Computed values

PBEsol+DMFT at 600 K, paramagnetic run on Cu8O11 in Fdd2, double counting: following, bands: pbesol, kelvin: 600 finished: gap in the paramagnetic DMFT spectral function = 0.0 eV, correlation-induced mass enhancement calculated with DMFT = 1.65, linear specific-heat coefficient γ (DMFT, per f.u.) = 30.7 mJ/(mol K²), largest persistent on-site moment along one axis in the paramagnetic DMFT solution = 0.27 μ_B, maximum root-mean-square z component of the instantaneous local moment in DMFT = 0.88 μ_B